DFT results

CuCrF6 (P-1); HSE06; volumetric mass density 3.71 g/cc
AgI (Fm-3m); r2SCAN+rVV10; volumetric mass density 6.97 g/cc; decomposition energy (negative if stable) 13 meV atom⁻¹; cohesive energy Ec 2.57 eV atom⁻¹; vs lab value: AgI (phase not stated): cohesive energy 109 kcal/mol; AgI (β, wurtzite, P63mc): density 5.67 g/cm³
Ba2TiNbO6 (Fm-3m); r²SCAN; volumetric mass density 6.40 g/cc; decomposition energy (negative if stable) -3 meV atom⁻¹; cohesive energy Ec 6.50 eV atom⁻¹; electronic DOS g(EF) 0.23 per eV per atom
MoO2Cl2 (Cmc2_1); r2SCAN+D4; volumetric mass density 3.17 g/cc; decomposition energy (negative if stable) -41 meV atom⁻¹; vs lab value: MoO2Cl2 (phase not stated): density 3.31 g/cm³ (290 K)
U3ZrSb5 (P63/mcm); r2SCAN+rVV10; volumetric mass density 10.03 g/cc; decomposition energy (negative if stable) -55 meV atom⁻¹; cohesive energy Ec 4.95 eV atom⁻¹; electronic DOS g(EF) 0.57 per eV per atom
YScSn (Pnma); r²SCAN; volumetric mass density 5.26 g/cc; cohesive energy Ec 4.56 eV atom⁻¹; electronic DOS g(EF) 0.507 per eV per atom
Mg4B6O13 (I-43m); r²SCAN; volumetric mass density 2.94 g/cc; decomposition energy (negative if stable) 19 meV atom⁻¹; cohesive energy Ec 6.29 eV atom⁻¹
TlI3 (R-3m); r2SCAN+rVV10; volumetric mass density 6.15 g/cc; decomposition energy (negative if stable) 68 meV atom⁻¹; cohesive energy Ec 1.99 eV atom⁻¹
Tc4Fe2AlGe (R-3m); PBE; volumetric mass density 9.22 g/cc; decomposition energy (negative if stable) 76 meV atom⁻¹; cohesive energy Ec 5.70 eV atom⁻¹; electronic DOS g(EF) 0.78 per eV per atom
Mg2BiI (R-3m); PBE; volumetric mass density 4.30 g/cc; decomposition energy (negative if stable) 104 meV atom⁻¹; cohesive energy Ec 2.15 eV atom⁻¹
Ga3Al (Cm); r²SCAN; volumetric mass density 5.08 g/cc; decomposition energy (negative if stable) 24 meV atom⁻¹; electronic DOS g(EF) 0.14 per eV per atom
Hg4SbCl5 (P1); r2SCAN+rVV10; volumetric mass density 6.55 g/cc; decomposition energy (negative if stable) 60 meV atom⁻¹; cohesive energy Ec 1.91 eV atom⁻¹
calcite-type AlBO3 (R-3c); r2SCAN+rVV10; volumetric mass density 3.63 g/cc; decomposition energy (negative if stable) -21 meV atom⁻¹; cohesive energy Ec 6.71 eV atom⁻¹
ZnMoN2 (P6_3mc); r²SCAN; volumetric mass density 7.52 g/cc; decomposition energy (negative if stable) 15 meV atom⁻¹; cohesive energy Ec 4.59 eV atom⁻¹
Y2BiThO4 (P4/mmm); r2SCAN+rVV10; volumetric mass density 7.87 g/cc; decomposition energy (negative if stable) 18 meV atom⁻¹; cohesive energy Ec 7.07 eV atom⁻¹; electronic DOS g(EF) 0.07 per eV per atom
antiperovskite La3InC; r²SCAN; volumetric mass density 6.20 g/cc; decomposition energy (negative if stable) 10 meV atom⁻¹; electronic DOS g(EF) 0.54 per eV per atom
BiHg4Se2Cl5 (P21/c); r2SCAN+rVV10; volumetric mass density 6.47 g/cc; decomposition energy (negative if stable) -3 meV atom⁻¹; cohesive energy Ec 2.22 eV atom⁻¹
hexagonal NbB2; r²SCAN; volumetric mass density 6.87 g/cc; decomposition energy (negative if stable) -72 meV atom⁻¹; electronic DOS g(EF) 0.33 per eV per atom; vs lab value: density 6.97 g/cm³ (hexagonal)
alpha-ZrNI (Pmmn); rev-vdW-DF2; volumetric mass density 5.29 g/cc; decomposition energy (negative if stable) -116 meV atom⁻¹; vs lab value: density 5.31 g/cm³ (FeOCl type, X-ray density, X-ray powder diffraction)
Os2B (P6_3/mmc); r²SCAN; volumetric mass density 18.69 g/cc; decomposition energy (negative if stable) 51 meV atom⁻¹; cohesive energy Ec 7.60 eV atom⁻¹; electronic DOS g(EF) 0.40 per eV per atom
beta-Li2SO4 (P21/c); r2SCAN+rVV10; volumetric mass density 2.29 g/cc; decomposition energy (negative if stable) -135 meV atom⁻¹; cohesive energy Ec 4.60 eV atom⁻¹; vs lab value: density 2.22 g/cm³ (monoclinic)
LiCuF4 (Cmmm); r²SCAN; volumetric mass density 3.92 g/cc; decomposition energy (negative if stable) 9 meV atom⁻¹; cohesive energy Ec 3.68 eV atom⁻¹
KNa2B3O6 (C2/c); r²SCAN; volumetric mass density 2.47 g/cc; cohesive energy Ec 5.65 eV atom⁻¹
LiSbS2 (I4_1/amd); HSE06; volumetric mass density 4.00 g/cc
ZrRuSb (P-62m), no spin; r²SCAN; volumetric mass density 9.11 g/cc; cohesive energy Ec 5.46 eV atom⁻¹; electronic DOS g(EF) 0.455 per eV per atom
CuZn2 (I41/amd), no spin; r²SCAN; volumetric mass density 8.35 g/cc; cohesive energy Ec 2.35 eV atom⁻¹; electronic DOS g(EF) 0.209 per eV per atom; vs lab value: CuZn2 (danbaite, cubic): density 7.36 g/cm³ (calculated from cell, X-ray)
Na3In(PO4)2 (P2_1/c); r²SCAN; volumetric mass density 3.74 g/cc; decomposition energy (negative if stable) -14 meV atom⁻¹; cohesive energy Ec 4.88 eV atom⁻¹
LiLaF4 (I4_1/a); r²SCAN; volumetric mass density 4.48 g/cc; decomposition energy (negative if stable) 43 meV atom⁻¹; cohesive energy Ec 5.52 eV atom⁻¹
YInS3 (R-3); r2SCAN+rVV10; volumetric mass density 4.23 g/cc; decomposition energy (negative if stable) 51 meV atom⁻¹; cohesive energy Ec 4.80 eV atom⁻¹
Li4SiO4 (P4_2/m); r²SCAN; volumetric mass density 2.26 g/cc; decomposition energy (negative if stable) 18 meV atom⁻¹; cohesive energy Ec 5.01 eV atom⁻¹; vs lab value: Li4SiO4 (P21/m): density 2.392 g/cm³ (298 K)
LaCo2B2 (I4/mmm); r²SCAN; volumetric mass density 7.01 g/cc; decomposition energy (negative if stable) -64 meV atom⁻¹; cohesive energy Ec 5.59 eV atom⁻¹; electronic DOS g(EF) 0.40 per eV per atom
Cs2GeF6 (Fm-3m); r²SCAN; volumetric mass density 4.15 g/cc; decomposition energy (negative if stable) -65 meV atom⁻¹; cohesive energy Ec 4.19 eV atom⁻¹; vs lab value: density 4.1 g/cm³ (I1_1)